Simulation summary

Cd2MgZnCl8, sheet by PET-OMat-S (machine-learned potential) → mixing energy relative to isostructural CdZnCl4 and CdMgCl4 sheets 0.567 meV/atom